Relaxed structures from a DFT study of Ge on P's site in GaP (F-43m)

They can include metastable forms and reference structures, such as a clean host or a free molecule. Learned potentials proposed many of the starting structures, and made any amorphous part.

A periodic cell (Ga108GeP107, charge -1), relaxed in HSE06:
216
Lattice="0 0 16.3558 0 16.3559 0 -16.3559 0 0" pbc="T T T"
Ga -10.904 0 -0.001
Ga -0.001 0.012 0.001
Ga -13.643 2.727 0
Ga -8.174 2.727 0.001
Ga -10.908 5.451 0.001
Ga -5.438 5.451 0.001
Ga -13.619 8.189 0.006
Ga -8.177 8.177 -0.001
Ga -2.724 8.164 0.001
Ga -10.9 10.908 -0.001
Ga -5.451 10.903 -0.001
Ga -0.001 10.9 0.001
Ga -13.63 13.63 -0.001
Ga -8.182 13.626 -0.001
Ga -2.725 13.633 0.001
Ga -5.463 16.345 0.006
P -14.975 1.345 1.374
P -4.108 1.345 1.351
P -9.541 1.363 1.363
P -12.271 4.089 1.363
P -6.811 4.089 1.363
Ge -1.364 4.09 1.362
P -14.974 6.834 1.351
P -9.541 6.815 1.363
P -4.106 6.832 1.375
P -1.363 9.537 1.363
P -12.256 9.552 1.364
P -6.825 9.551 1.362
P -14.993 12.267 1.363
P -9.541 12.267 1.363
P -4.089 12.267 1.363
P -12.257 14.982 1.362
P -6.826 14.982 1.364
P -1.363 14.996 1.363
Ga -8.178 0 2.727
Ga -2.726 0.013 2.725
Ga -16.347 2.717 2.734
Ga -10.908 2.727 2.725
Ga -5.439 2.726 2.726
Ga -13.643 5.451 2.725
Ga -8.174 5.451 2.725
Ga -2.735 5.461 2.737
Ga -10.904 8.177 2.727
Ga -5.462 8.188 2.72
Ga 0 8.165 2.725
Ga -13.63 10.904 2.727
Ga -8.182 10.908 2.726
Ga -2.725 10.9 2.725
Ga -10.9 13.626 2.726
Ga -5.452 13.63 2.727
Ga -0.001 13.634 2.725
Ga -13.62 16.346 2.72
P -1.352 1.345 4.106
P -12.266 1.361 4.091
P -6.815 1.364 4.088
P -14.976 4.078 4.106
P -9.541 4.089 4.088
P -4.108 4.1 4.108
P -12.267 6.814 4.088
P -6.817 6.817 4.091
P -1.374 6.834 4.108
P -14.994 9.541 4.088
P -9.541 9.542 4.09
P -4.091 9.542 4.091
P -12.266 12.267 4.09
P -6.816 12.267 4.09
P -1.363 12.267 4.089
P -14.991 14.992 4.091
P -9.541 14.992 4.09
P -4.088 14.993 4.088
Ga -2.726 2.727 5.439
Ga -0.001 5.451 5.439
Ga -10.904 0.001 5.451
Ga -5.45 0.002 5.45
Ga -13.62 2.732 5.462
Ga -8.178 2.725 5.452
Ga -5.463 5.446 5.463
Ga -10.904 5.453 5.451
Ga -13.632 8.176 5.45
Ga -8.178 8.177 5.452
Ga -2.72 8.189 5.463
Ga -10.905 10.903 5.452
Ga -5.452 10.904 5.452
Ga 0.001 10.904 5.452
Ga -13.631 13.63 5.451
Ga -8.177 13.631 5.452
Ga -2.727 13.63 5.452
Ga -0.006 16.346 5.462
P -14.991 1.361 6.816
P -9.541 1.362 6.816
P -4.088 1.364 6.815
P -12.256 4.09 6.825
P -6.826 4.088 6.826
P -1.363 4.089 6.811
P -14.994 6.814 6.814
P -9.541 6.816 6.816
P -4.091 6.817 6.816
P -12.267 9.541 6.814
P -6.815 9.541 6.815
P -1.362 9.552 6.826
P -14.991 12.267 6.816
P -9.541 12.267 6.815
P -4.09 12.267 6.816
P -12.267 14.993 6.815
P -6.815 14.993 6.815
P -1.364 14.982 6.825
Ga -13.631 0.001 8.178
Ga -8.177 0 8.177
Ga -2.727 0 8.178
Ga -10.9 2.726 8.181
Ga -5.452 2.725 8.178
Ga -0.001 2.727 8.174
Ga -13.63 5.453 8.178
Ga -8.182 5.453 8.182
Ga -2.725 5.451 8.174
Ga -10.905 8.178 8.177
Ga -5.451 8.177 8.178
Ga 0.001 8.177 8.178
Ga -13.63 10.903 8.177
Ga -8.178 10.904 8.178
Ga -2.727 10.908 8.182
Ga -10.904 13.63 8.178
Ga -5.452 13.63 8.177
Ga 0.001 13.626 8.182
P -12.266 1.362 9.541
P -6.816 1.361 9.541
P -1.363 1.363 9.541
P -14.993 4.089 9.541
P -9.541 4.089 9.541
P -4.089 4.089 9.541
P -12.266 6.816 9.541
P -6.816 6.816 9.542
P -1.363 6.815 9.541
P -14.991 9.542 9.541
P -9.541 9.541 9.541
P -4.09 9.542 9.541
P -12.266 12.267 9.541
P -6.815 12.267 9.541
P -1.363 12.267 9.541
P -14.991 14.992 9.541
P -9.541 14.993 9.541
P -4.09 14.992 9.541
Ga -10.905 0 10.904
Ga -5.451 0 10.904
Ga 0.001 0 10.904
Ga -13.63 2.725 10.904
Ga -8.182 2.726 10.9
Ga -2.725 2.727 10.908
Ga -10.9 5.453 10.9
Ga -5.451 5.453 10.905
Ga -0.001 5.451 10.908
Ga -13.63 8.177 10.904
Ga -8.177 8.178 10.905
Ga -2.727 8.177 10.905
Ga -10.904 10.904 10.904
Ga -5.452 10.903 10.905
Ga 0.001 10.908 10.9
Ga -13.63 13.631 10.904
Ga -8.177 13.63 10.904
Ga -2.727 13.626 10.9
P -14.994 1.364 12.267
P -9.541 1.361 12.266
P -4.091 1.36 12.266
P -12.256 4.088 12.256
P -6.825 4.09 12.257
P -1.363 4.089 12.27
P -14.99 6.818 12.265
P -9.54 6.816 12.266
P -4.087 6.813 12.268
P -12.266 9.541 12.267
P -6.814 9.54 12.268
P -1.363 9.552 12.256
P -14.991 12.267 12.266
P -9.541 12.267 12.267
P -4.09 12.266 12.266
P -12.267 14.993 12.267
P -6.815 14.992 12.267
P -1.362 14.982 12.256
Ga -13.632 0.002 13.631
Ga -8.178 0.001 13.63
Ga -10.904 2.725 13.63
Ga -5.462 2.732 13.62
Ga -0.001 2.727 13.642
Ga -13.619 5.446 13.619
Ga -8.177 5.453 13.631
Ga -2.725 5.451 13.643
Ga -10.904 8.177 13.63
Ga -5.45 8.176 13.632
Ga -0.006 8.188 13.62
Ga -13.63 10.904 13.63
Ga -8.177 10.903 13.63
Ga -2.727 10.903 13.63
Ga -10.905 13.631 13.629
Ga -5.451 13.63 13.63
Ga 0.001 13.63 13.63
Ga -2.72 16.345 13.619
P -1.374 1.344 14.974
P -12.267 1.364 14.994
P -6.816 1.36 14.99
P -14.974 4.1 14.974
P -9.541 4.089 14.993
P -4.106 4.077 14.975
P -12.265 6.817 14.99
P -6.814 6.813 14.995
P -1.351 6.832 14.975
P -14.99 9.542 14.99
P -9.54 9.542 14.992
P -4.087 9.54 14.994
P -12.266 12.267 14.991
P -6.816 12.266 14.992
P -1.363 12.267 14.993
P -14.994 14.993 14.994
P -9.541 14.992 14.991
P -4.091 14.991 14.99
Ga -2.734 2.715 16.347
Ga -16.345 5.461 16.347

A periodic cell (Ga108GeP107, net moment 1 μB), relaxed in HSE06:
216
Lattice="0 0 16.3558 0 16.3559 0 -16.3559 0 0" pbc="T T T"
Ga -16.353 0.002 0.001
Ga -10.902 -0.002 0.001
Ga -13.629 2.713 0.014
Ga -8.175 2.726 0
Ga -10.903 5.447 0.004
Ga -5.446 5.453 0
Ga -13.629 8.182 0
Ga -8.179 8.177 0
Ga -2.74 8.188 0.007
Ga -5.456 10.908 0
Ga -0.003 10.907 0.003
Ga -13.629 13.629 0
Ga -2.726 13.632 0
P -4.083 1.366 1.348
P -14.967 1.332 1.375
P -9.539 1.363 1.362
P -12.266 4.086 1.366
P -6.812 4.091 1.361
Ge -1.391 4.051 1.403
P -14.996 6.815 1.382
P -9.541 6.814 1.363
P -4.116 6.845 1.369
P -12.267 9.541 1.369
P -1.366 9.544 1.365
P -6.828 9.554 1.361
P -14.992 12.268 1.364
P -9.542 12.266 1.362
P -4.09 12.269 1.362
P -12.254 14.98 1.362
P -6.816 14.992 1.362
P -1.361 14.993 1.362
Ga -8.173 0.004 2.725
Ga -2.717 0.012 2.721
Ga -16.305 2.703 2.749
Ga -10.902 2.722 2.73
Ga -5.434 2.736 2.716
Ga -13.629 5.437 2.738
Ga -8.175 5.452 2.726
Ga -2.729 5.528 2.74
Ga -10.902 8.176 2.729
Ga -5.47 8.199 2.726
Ga -0.01 8.187 2.739
Ga -13.63 10.908 2.729
Ga -8.182 10.91 2.727
Ga -2.729 10.908 2.729
Ga -10.896 13.627 2.727
Ga -5.45 13.633 2.725
Ga 0.001 13.632 2.728
Ga -13.611 16.336 2.728
P -1.348 1.348 4.104
P -12.262 1.358 4.093
P -6.805 1.37 4.082
P -14.967 4.077 4.12
P -9.539 4.089 4.088
P -4.085 4.104 4.089
P -12.267 6.815 4.09
P -6.817 6.819 4.09
P -1.367 6.85 4.126
P -14.99 9.546 4.092
P -9.541 9.542 4.09
P -4.093 9.547 4.093
P -12.262 12.267 4.091
P -6.815 12.271 4.088
P -1.362 12.269 4.09
P -14.988 14.988 4.093
P -9.535 14.995 4.088
P -4.084 14.999 4.084
Ga -5.447 0.004 5.447
Ga -8.173 2.727 5.448
Ga -2.717 2.731 5.44
Ga -16.354 5.451 5.45
Ga -10.898 -0.001 5.452
Ga -13.611 2.724 5.472
Ga -10.902 5.451 5.453
Ga -5.453 5.456 5.455
Ga -13.63 8.177 5.454
Ga -8.179 8.179 5.453
Ga -2.728 8.203 5.475
Ga -10.903 10.903 5.454
Ga -5.454 10.909 5.453
Ga 0 10.908 5.455
Ga -13.627 13.628 5.455
Ga -8.176 13.632 5.452
Ga -2.725 13.633 5.451
Ga -16.353 16.344 5.464
P -14.988 1.358 6.82
P -9.535 1.363 6.813
P -4.084 1.368 6.809
P -12.254 4.09 6.828
P -6.817 4.09 6.817
P -1.361 4.09 6.815
P -14.992 6.815 6.817
P -9.542 6.816 6.816
P -4.091 6.82 6.819
P -12.267 9.54 6.816
P -6.817 9.543 6.815
P -1.361 9.556 6.83
P -14.99 12.266 6.818
P -9.54 12.268 6.815
P -4.09 12.271 6.814
P -12.263 14.992 6.815
P -6.812 14.996 6.811
P -1.362 14.985 6.823
Ga -8.176 0 8.175
Ga -2.726 0.001 8.174
Ga -10.896 2.724 8.181
Ga -5.45 2.726 8.174
Ga 0.001 2.724 8.175
Ga -13.629 5.452 8.178
Ga -8.18 5.455 8.179
Ga -2.726 5.452 8.175
Ga -10.905 8.178 8.179
Ga -5.456 8.181 8.179
Ga 0.001 8.179 8.179
Ga -13.629 10.902 8.179
Ga -8.179 10.905 8.178
Ga -2.729 10.912 8.183
Ga -16.354 13.626 8.182
Ga -10.903 13.629 8.178
Ga -5.453 13.632 8.175
Ga -13.627 16.353 8.18
P -12.262 1.361 9.54
P -6.815 1.363 9.537
P -1.362 1.362 9.539
P -14.992 4.088 9.54
P -9.542 4.089 9.542
P -4.09 4.09 9.539
P -12.268 6.815 9.544
P -6.819 6.817 9.541
P -1.364 6.816 9.54
P -14.992 9.54 9.544
P -9.543 9.541 9.542
P -4.092 9.545 9.54
P -12.266 12.266 9.542
P -6.816 12.268 9.54
P -1.362 12.266 9.542
P -14.989 14.989 9.541
P -9.54 14.993 9.54
P -4.09 14.993 9.537
Ga -5.454 -0.001 10.898
Ga -13.629 2.722 10.899
Ga -8.182 2.725 10.898
Ga -2.729 2.722 10.9
Ga -0.003 5.449 10.9
Ga -10.904 5.453 10.904
Ga -5.456 5.452 10.899
Ga -13.631 8.177 10.905
Ga -8.181 8.178 10.905
Ga -2.73 8.179 10.899
Ga -10.905 10.903 10.904
Ga -5.455 10.904 10.904
Ga 0 10.906 10.902
Ga -13.629 13.628 10.905
Ga -8.179 13.629 10.903
Ga -2.728 13.625 10.896
Ga -10.903 16.354 10.904
Ga 0.001 16.352 10.899
P -14.989 1.359 12.26
P -9.541 1.362 12.265
P -4.093 1.359 12.261
P -12.266 4.083 12.265
P -6.828 4.091 12.254
P -1.366 4.087 12.263
P -14.998 6.811 12.269
P -9.545 6.814 12.27
P -4.094 6.819 12.26
P -12.269 9.538 12.269
P -6.818 9.541 12.267
P -1.37 9.548 12.26
P -14.992 12.264 12.268
P -9.542 12.266 12.267
P -4.092 12.268 12.263
P -12.266 14.991 12.267
P -6.816 14.993 12.264
P -1.361 14.978 12.251
Ga -10.902 2.723 13.632
Ga -5.47 2.725 13.608
Ga -0.009 2.712 13.618
Ga -2.74 5.445 13.618
Ga -13.627 5.451 13.624
Ga -8.179 5.452 13.63
Ga -10.908 8.176 13.631
Ga -5.455 8.178 13.629
Ga -0.002 8.192 13.616
Ga -13.631 10.902 13.63
Ga -8.181 10.902 13.629
Ga -2.73 10.909 13.628
Ga -10.905 13.628 13.629
Ga -5.456 13.629 13.627
Ga 0.001 13.629 13.629
Ga -2.728 16.333 13.605
Ga -13.63 16.354 13.63
Ga -8.179 16.354 13.628
P -1.366 1.326 14.957
P -12.266 1.361 14.993
P -6.816 1.362 14.989
P -14.994 4.069 14.99
P -9.541 4.088 14.993
P -4.117 4.084 14.962
P -12.272 6.809 14.999
P -6.815 6.815 14.993
P -1.385 6.832 14.975
P -14.998 9.538 14.996
P -9.545 9.538 14.993
P -4.094 9.547 14.989
P -12.268 12.264 14.993
P -6.819 12.267 14.99
P -1.364 12.268 14.992
P -14.992 14.99 14.992
P -9.542 14.992 14.991
P -4.091 14.989 14.988
Ga -2.727 2.714 16.276
Ga -16.317 5.518 16.285
Ga -5.451 -0.001 16.351
Ga -10.905 10.903 16.354
Ga -8.18 13.629 16.353

A periodic cell (Ga108GeP107, charge -1), relaxed in HSE06:
216
Lattice="0 0 16.3558 0 16.3559 0 -16.3559 0 0" pbc="T T T"
Ga -0.001 0.013 0
Ga -13.642 2.727 0
Ga -8.174 2.727 0
Ga -10.907 5.452 0
Ga -5.438 5.451 0.001
Ga -13.619 8.189 0.005
Ga -8.177 8.178 -0.002
Ga -2.724 8.165 0.001
Ga -10.899 10.908 -0.002
Ga -5.451 10.904 -0.002
Ga 0 10.9 0
Ga -8.182 13.626 -0.002
Ga -2.725 13.634 0
Ga -5.463 16.345 0.005
P -14.975 1.346 1.373
P -4.107 1.345 1.351
P -9.541 1.364 1.362
P -12.271 4.09 1.362
P -6.811 4.089 1.362
Ge -1.364 4.091 1.361
P -14.974 6.834 1.351
P -9.541 6.815 1.362
P -4.106 6.833 1.374
P -1.363 9.538 1.362
P -12.256 9.552 1.363
P -6.825 9.552 1.362
P -14.993 12.268 1.362
P -9.541 12.268 1.362
P -4.088 12.267 1.362
P -12.256 14.983 1.361
P -6.826 14.983 1.363
P -1.363 14.997 1.362
Ga -8.178 0.001 2.726
Ga -2.725 0.013 2.724
Ga -16.347 2.718 2.734
Ga -10.908 2.727 2.724
Ga -5.439 2.727 2.725
Ga -13.642 5.452 2.724
Ga -8.174 5.452 2.725
Ga -2.735 5.461 2.736
Ga -10.904 8.178 2.726
Ga -5.462 8.189 2.719
Ga 0 8.166 2.725
Ga -13.63 10.905 2.726
Ga -8.182 10.908 2.726
Ga -2.725 10.9 2.725
Ga -10.9 13.627 2.725
Ga -5.451 13.63 2.726
Ga -0.001 13.634 2.724
Ga -13.62 16.346 2.719
P -1.352 1.346 4.106
P -12.266 1.361 4.09
P -6.815 1.365 4.087
P -14.975 4.079 4.106
P -9.541 4.09 4.088
P -4.108 4.101 4.107
P -12.267 6.814 4.087
P -6.816 6.818 4.091
P -1.374 6.834 4.107
P -14.994 9.541 4.087
P -9.541 9.543 4.09
P -4.091 9.543 4.091
P -12.266 12.268 4.09
P -6.816 12.268 4.09
P -1.363 12.268 4.088
P -14.991 14.993 4.09
P -9.541 14.993 4.09
P -4.088 14.994 4.087
Ga -5.45 0.002 5.45
Ga -2.725 2.727 5.438
Ga -0.001 5.452 5.438
Ga -13.631 8.177 5.45
Ga -10.904 0.001 5.45
Ga -13.62 2.733 5.461
Ga -8.178 2.725 5.451
Ga -5.463 5.446 5.462
Ga -10.904 5.454 5.451
Ga -8.178 8.178 5.451
Ga -2.72 8.189 5.462
Ga -10.904 10.904 5.451
Ga -5.451 10.904 5.451
Ga 0.001 10.905 5.451
Ga -13.631 13.631 5.45
Ga -8.177 13.631 5.451
Ga -2.727 13.631 5.451
Ga -0.006 16.346 5.461
P -14.991 1.361 6.815
P -9.541 1.362 6.815
P -4.088 1.365 6.814
P -12.256 4.091 6.824
P -6.826 4.088 6.825
P -1.363 4.09 6.81
P -14.994 6.815 6.814
P -9.541 6.817 6.815
P -4.091 6.818 6.816
P -12.267 9.541 6.814
P -6.815 9.542 6.815
P -1.362 9.552 6.825
P -14.991 12.268 6.815
P -9.541 12.268 6.815
P -4.09 12.268 6.815
P -12.267 14.993 6.814
P -6.815 14.994 6.814
P -1.364 14.983 6.825
Ga -13.631 0.001 8.177
Ga -8.177 0 8.176
Ga -2.727 0.001 8.177
Ga -10.9 2.726 8.181
Ga -5.451 2.725 8.177
Ga -0.001 2.727 8.173
Ga -13.63 5.454 8.177
Ga -8.182 5.453 8.181
Ga -2.725 5.452 8.174
Ga -10.904 8.179 8.177
Ga -5.451 8.178 8.177
Ga 0.001 8.178 8.177
Ga -13.629 10.904 8.176
Ga -8.177 10.904 8.177
Ga -2.727 10.908 8.181
Ga -10.904 13.631 8.177
Ga -5.452 13.631 8.177
Ga 0.001 13.627 8.181
P -12.266 1.362 9.54
P -6.816 1.362 9.54
P -1.363 1.364 9.54
P -14.993 4.09 9.54
P -9.541 4.089 9.54
P -4.088 4.089 9.54
P -12.266 6.817 9.54
P -6.815 6.817 9.541
P -1.363 6.815 9.54
P -14.991 9.543 9.54
P -9.541 9.542 9.54
P -4.09 9.542 9.541
P -12.266 12.268 9.54
P -6.815 12.267 9.54
P -1.363 12.268 9.54
P -14.991 14.993 9.54
P -9.541 14.993 9.54
P -4.09 14.992 9.54
Ga -10.904 0 10.904
Ga -5.451 0.001 10.903
Ga 0.001 0.001 10.903
Ga -13.63 2.725 10.903
Ga -8.182 2.726 10.899
Ga -2.725 2.727 10.907
Ga -10.9 5.453 10.899
Ga -5.451 5.453 10.904
Ga 0 5.452 10.907
Ga -13.63 8.178 10.903
Ga -8.177 8.179 10.904
Ga -2.727 8.178 10.904
Ga -10.904 10.904 10.903
Ga -5.452 10.903 10.904
Ga 0.001 10.908 10.899
Ga -13.629 13.631 10.904
Ga -8.177 13.631 10.903
Ga -2.727 13.626 10.899
P -14.994 1.365 12.266
P -9.541 1.362 12.265
P -4.091 1.361 12.265
P -12.256 4.088 12.255
P -6.825 4.09 12.256
P -1.363 4.089 12.27
P -14.99 6.818 12.265
P -9.54 6.817 12.265
P -4.087 6.814 12.267
P -12.266 9.542 12.266
P -6.814 9.541 12.267
P -1.363 9.552 12.256
P -14.991 12.268 12.265
P -9.541 12.267 12.266
P -4.09 12.267 12.265
P -12.267 14.994 12.266
P -6.815 14.993 12.266
P -1.362 14.983 12.255
Ga -13.631 0.002 13.631
Ga -8.178 0.001 13.63
Ga -10.904 2.725 13.629
Ga -5.462 2.732 13.619
Ga 0 2.727 13.642
Ga -13.619 5.446 13.618
Ga -8.177 5.453 13.63
Ga -2.724 5.451 13.643
Ga -10.903 8.178 13.63
Ga -5.449 8.176 13.631
Ga -0.006 8.189 13.619
Ga -13.63 10.904 13.63
Ga -8.177 10.903 13.629
Ga -2.727 10.904 13.63
Ga -10.904 13.631 13.629
Ga -5.451 13.63 13.63
Ga 0.001 13.63 13.629
Ga -2.72 16.345 13.618
P -1.374 1.345 14.973
P -12.267 1.365 14.993
P -6.816 1.361 14.99
P -14.974 4.101 14.973
P -9.541 4.089 14.992
P -4.106 4.077 14.975
P -12.265 6.818 14.99
P -6.814 6.814 14.994
P -1.351 6.833 14.975
P -14.99 9.543 14.99
P -9.54 9.542 14.991
P -4.087 9.54 14.994
P -12.266 12.268 14.991
P -6.815 12.267 14.991
P -1.363 12.267 14.992
P -14.994 14.994 14.993
P -9.541 14.992 14.991
P -4.091 14.992 14.99
Ga -2.734 2.716 16.346
Ga -16.345 5.461 16.346
Ga -10.904 0.001 16.354
Ga -13.63 13.631 16.354
